First-principles data

monoclinic Al₃Ga₅C₆ [Pm, No. 6] by HSEsol → theoretical band gap E_g 1.5 eV
orthorhombic Nb₆Cr₅Ni [Immm, No. 71] by r²SCAN → unit-cell edge length a 4.369 angstrom, length of lattice vector b 6.164 angstrom, c lattice constant 13.04 angstrom, density 8.285 g/cc, ⟨d_NN⟩ 2.655 angstrom, shortest bond length from Ni to its first coordination sphere 2.692 angstrom
Ir3Co [Imm2], spins parallel by HSE → theoretical band gap E_g 0.0 eV
triclinic Cs₂CdPbO₄ [P1̄, No. 2] by PBEsol+D3(BJ) (remark: doubtful: it includes the strain energy of another functional's geometry) → formation energy per atom -1.3 eV/atom
Pt4MgGa5 [Cm] by r²SCAN → V/N 17 Å^3/atom
trigonal MgCdHg₂S₄ [P3m1, No. 156] by r²SCAN → electron effective mass m* 0.10 m0
monoclinic Hf₂ZrVMn₂Si₄ [Cm, No. 8], uniaxially strained by +2.4% along [010], zero transverse strain by r²SCAN → ⟨d_NN⟩ 2.449 angstrom, shortest bond length from Mn to its first coordination sphere 2.243 angstrom, maximum first-shell Mn–neighbour separation r_max 2.398 angstrom
Cd2Zn4S2TeSe3 [Cm], +2% uniaxial strain along [001] by HSE → maximum first-shell Se–neighbour separation r_max 2.689 angstrom, average strain perpendicular to the loading direction -0.598 %
monoclinic Fe₅Co₂ [C2/m, No. 12], uniaxially strained by +3% along [010], zero transverse strain by MACE-MPA-0 (machine-learned potential) → E_strained − E_unstrained 9.453 meV per atom, longitudinal stress in uniaxial tension (+) or compression (−) 8.290 GPa
rhombohedral ZnHfO₃ [R3c, No. 161] by CAM-B3LYP → V/N 12 Å^3/atom
BeAg2PbSe4 [I-4] by GGA-PBEsol → V/N 25 Å^3/atom
orthorhombic Cs₂Cu₂ZrTe₄ [C222, No. 21] by revM11 → theoretical band gap E_g 6.2 eV